First-principles data

Calculations on LiMn₂GaO₄ in I4̄2m with MACE-MPA-0 (machine-learned potential) (remark: not the ground state; without LO-TO splitting) yield a highest zone-center phonon of 580 cm-1.

With DFT (r2SCAN), we obtain for InGa₃P₂Sb₂ in R3m (remark: without LO-TO splitting) a highest zone-center phonon of 356 cm-1.

Calculations on ordered W₀.₇₅Mo₀.₂₅C in Amm2 with PET-MAD-S 1.6 (machine-learned potential) (remark: without LO-TO splitting) yield a highest zone-center phonon of 732 cm-1.

With hybrid DFT (HSE06), we obtain for RbKLiP in P6₃mc (remark: without LO-TO splitting) a highest zone-center phonon of 300 cm-1.

With DFT-PBEsol, we obtain for HfNbZnIn in P4mm (remark: without LO-TO splitting) a highest zone-center phonon of 224 cm-1.

With rVV10, we obtain for vanadium ditelluride in P6̄m2 (under biaxial strain of +2% in the (0001) plane) (remark: without LO-TO splitting) a highest zone-center phonon of 265 cm-1.

Calculations on CaHfPt2Sn in I-4m2 with rev-vdW-DF2 (remark: without LO-TO splitting) yield a highest zone-center phonon of 185 cm-1.

Calculations on tin monosulfide in P6₃mc (in the SnSe lattice) with r2SCAN+rVV10 (remark: without LO-TO splitting) yield a highest zone-center phonon of 268 cm-1.

With PET-OMat-S (machine-learned potential), we obtain for Cr3W5 in Im-3m (remark: without LO-TO splitting) a highest zone-center phonon of 288 cm-1.

With hybrid DFT (HSE06), we obtain for Pt8B3C in P4/mmm (remark: without LO-TO splitting) a highest zone-center phonon of 477 cm-1.

With MACE-MPA-0 (machine-learned potential), we obtain for Zn₂SbTe in Amm2 (remark: without LO-TO splitting) a highest zone-center phonon of 150 cm-1.

With DFT-PBEsol, we obtain for InAl6P7 in Imm2 (remark: without LO-TO splitting) a highest zone-center phonon of 460 cm-1.